First-principles data

V<sub>2</sub>RhC (space group P6<sub>3</sub>/mmc), (11-20) face, 4.2 Å thick film | DFT-LDA | average DOS within approximately ±0.2 eV of the Fermi level 0.905 states/eV per atom
LaRhNiSnAs (space group P4/nmm), (100) face, 6.4 Å thick film | r2SCAN meta-GGA | average DOS within approximately ±0.2 eV of the Fermi level 0.854 states/eV per atom
MgYZn (space group P-62m) | GGA-PBEsol | average DOS within approximately ±0.2 eV of the Fermi level 0.795 states/eV per atom
MnIr<sub>5</sub> (space group Cmmm), (010) face, 11.4 Å thick film | PBEsol+SOC | average DOS within approximately ±0.2 eV of the Fermi level 1.004 states/eV per atom | maximum local spin moment 2.115 μB | max. abs. orbital moment on a single atom 0.099 μB
MnAg<sub>3</sub>Se<sub>4</sub> (space group I-42m), (100) face, 5.8 Å thick film | AM05 | average DOS within approximately ±0.2 eV of the Fermi level 0.353 states/eV per atom | spin polarisation of the electronic states near the Fermi level 96.92 % | maximum local spin moment 2.627 μB
Mn<sub>2</sub>As (dimanganese arsenide), (110) film, thickness ~8 Å, Cu replacing the outermost Mn atoms | r2SCAN meta-GGA | average DOS within approximately ±0.2 eV of the Fermi level 0.465 states/eV per atom | spin polarisation of the electronic states near the Fermi level 18.06 % | maximum local spin moment 3.701 μB
AuAgIn (space group I4mm), (110) face, 6.7 Å thick film | DFT-LDA (remark: doubtful) | average DOS within approximately ±0.2 eV of the Fermi level 0.372 states/eV per atom
Ir<sub>8</sub>In (space group I4/mmm) | DFT-LDA | average DOS within approximately ±0.2 eV of the Fermi level 1.177 states/eV per atom
Mn2CoSb (space group F-43m), (110) surface, 8.3 Å film | SCAN+rVV10 | average DOS within approximately ±0.2 eV of the Fermi level 0.496 states/eV per atom | spin polarisation of the electronic states near the Fermi level -10.71 % | maximum local spin moment 3.876 μB
Ta<sub>2</sub>Nb<sub>5</sub>, (0001) film, t<sub>film</sub> ≈ 13 Å, surface ∥ parent {111}_cubic | HSE06 hybrid DFT | average DOS within approximately ±0.2 eV of the Fermi level 0.950 states/eV per atom
LaNb<sub>2</sub>O<sub>6</sub> (space group C2/m), (110) face, 3.7 Å thick film | GGA-PBEsol | average DOS within approximately ±0.2 eV of the Fermi level 0.445 states/eV per atom
FePt<sub>5</sub>Zn<sub>4</sub> (space group P4/mmm) | optB88-vdW | average DOS within approximately ±0.2 eV of the Fermi level 0.370 states/eV per atom | spin polarisation of the electronic states near the Fermi level -35.01 % | maximum local spin moment 2.999 μB
Ti<sub>5</sub>In<sub>4</sub>Ga (space group P4/mmm), (110) face, 8.3 Å thick film | r2SCAN+D3(BJ)-ATM | average DOS within approximately ±0.2 eV of the Fermi level 1.092 states/eV per atom
PdIn, (001) film, thickness ~10 Å, Sn replacing the outermost In atoms | r2SCAN meta-GGA (remark: doubtful) | average DOS within approximately ±0.2 eV of the Fermi level 0.341 states/eV per atom
PdPtGe (space group P3m1), (11-20) face, 6.1 Å thick film | DFT-LDA | average DOS within approximately ±0.2 eV of the Fermi level 0.590 states/eV per atom
TiNbMo<sub>4</sub>Ru<sub>2</sub> (space group R-3m), (10-10) face, 6.4 Å thick film | HSE06 hybrid DFT | average DOS within approximately ±0.2 eV of the Fermi level 0.629 states/eV per atom
Hf<sub>3</sub>Pd<sub>5</sub> (space group P4/mmm), (110) face, 7.2 Å thick film | WC (remark: doubtful) | average DOS within approximately ±0.2 eV of the Fermi level 0.578 states/eV per atom
Pd<sub>5</sub>CuIn<sub>4</sub> (space group P4/mmm), (110) face, 9.1 Å thick film | SOGGA (remark: doubtful) | average DOS within approximately ±0.2 eV of the Fermi level 0.474 states/eV per atom
CaLaSi2 (space group Cmcm), (001) surface, 9.8 Å film | r2SCAN meta-GGA | average DOS within approximately ±0.2 eV of the Fermi level 0.515 states/eV per atom
CaScNi<sub>2</sub>Al<sub>4</sub> (space group Amm2), (010) face, 8.0 Å thick film | r2SCAN meta-GGA | average DOS within approximately ±0.2 eV of the Fermi level 0.590 states/eV per atom
MgScAu2Si2 (space group P-6m2), (11-20) surface, 6.3 Å film | HSEsol+SOC | average DOS within approximately ±0.2 eV of the Fermi level 0.203 states/eV per atom
HfTiMoNi (space group F-43m), (110) face, 4.4 Å thick film | HISS | average DOS within approximately ±0.2 eV of the Fermi level 0.608 states/eV per atom
Rh<sub>5</sub>Cu (space group P4/mmm), (110) face, 7.6 Å thick film | HSE06 hybrid DFT | average DOS within approximately ±0.2 eV of the Fermi level 1.070 states/eV per atom
BaPd<sub>2</sub>Sn<sub>2</sub> (space group P4/nmm), (100) face, 4.7 Å thick film | r2SCAN+D3(BJ)-ATM | average DOS within approximately ±0.2 eV of the Fermi level 0.598 states/eV per atom
Sc<sub>7</sub>Rh<sub>2</sub>Se<sub>2</sub> (space group Imm2), (010) face, 21.0 Å thick film | HISS | average DOS within approximately ±0.2 eV of the Fermi level 0.419 states/eV per atom
Sc<sub>4</sub>RhCu<sub>2</sub>Ga (space group R-3m), (10-10) face, 5.3 Å thick film | BLYP | average DOS within approximately ±0.2 eV of the Fermi level 0.829 states/eV per atom
Sc<sub>5</sub>Al<sub>3</sub> (space group I4/mmm), (100) face, 6.5 Å thick film | GGA-PBEsol | average DOS within approximately ±0.2 eV of the Fermi level 1.486 states/eV per atom
LaYAgCu (space group F-43m), (110) face, 5.1 Å thick film | r2SCAN meta-GGA | average DOS within approximately ±0.2 eV of the Fermi level 1.200 states/eV per atom
Ti<sub>2</sub>InAl (space group P4/mmm) | WC | average DOS within approximately ±0.2 eV of the Fermi level 0.852 states/eV per atom | average Fermi velocity 3.055 10⁵ m/s
FeCo<sub>2</sub>Ni<sub>4</sub> (space group R3m), (11-20) face, 4.9 Å thick film | GGA-PBEsol | average DOS within approximately ±0.2 eV of the Fermi level 1.300 states/eV per atom | spin polarisation of the electronic states near the Fermi level -73.56 % | maximum local spin moment 2.973 μB
FeCo<sub>5</sub> (space group Cmmm), (010) face, 10.5 Å thick film | GGA-PBEsol | average DOS within approximately ±0.2 eV of the Fermi level 1.214 states/eV per atom | spin polarisation of the electronic states near the Fermi level -65.75 % | maximum local spin moment 2.497 μB
Au<sub>4</sub>Zn (space group R-3m) | GGA-PBEsol | average DOS within approximately ±0.2 eV of the Fermi level 0.299 states/eV per atom